LDA gives Ti$_2$C (dititanium carbide) in Pnma (remark: doubtful: it includes the strain energy of another functional's geometry) a formation energy per atom of -0.68 eV atom⁻¹.

PBEsol+DMFT predicts that a 2D sheet of VTeSe$_4$ in C2/m (1-layer) has a long-time d-shell moment in the paramagnet (maximum over sites) of 1.439 μ_B, a maximum short-time (τ = 0) d-shell moment of 2.176 μ_B and a QP mass enhancement of 2.468.

r²SCAN predicts that a neutral O vacancy in Mg2SiO4 in I-42d (56-atom cell) has a computed largest eigenvalue gap in the neighborhood of the Fermi level of 3.789 eV and a computed energy gap between occupied and unoccupied states of 3.789 eV. As measured, undoped Mg2SiO4 (forsterite, Pnma) has an optical gap of 7.5 eV (single crystal, onset of absorption, possibly excitonic, band gap may be higher, optical transmission).

PET-OMAD-S (machine-learned potential) predicts that Y$_5$Ir$_4$In(110) in P4/mmm (9.4 Å thick layer) has an E$_{surf}$ of 1.25 J/m^2.

r²SCAN gives AuAg$_4$In in Cmmm a density of states within about 0.2 eV of the Fermi energy of 0.278 states/eV per atom.

HSE06 predicts that the (110) surface of NbMnRuIr in F-43m (4.4 Å film) has a computed bandgap of 0.00 eV.

SOGGA gives LaIrIn4 in Pmma a density of states within about 0.4 eV of the Fermi energy of 0.421 states/eV per atom.

LDA gives Cr$_2$Pd$_5$Pt in I4/mmm (remark: not the ground state) a formation energy per atom of -0.05 eV atom⁻¹.

LDA gives a neutral Cd interstitial in Cd3Hg2Te5 in Cm (30-atom cell, from the pure elements) (remark: doubtful: it includes the strain energy of another functional's geometry) a formation energy E$_f$ of 0.46 eV.

HSEsol gives the (10-10) surface of TiRhP in P-62m (16.2 Å film) (remark: doubtful: it includes the strain energy of another functional's geometry) an E$_{surf}$ of 2.72 J/m^2.

PBEsol predicts that Mn5Si in P4/mmm has a bulk modulus K of 268 GPa.

r²SCAN gives SrCa$_2$Al in P4mm a computed bandgap of 0.00 eV.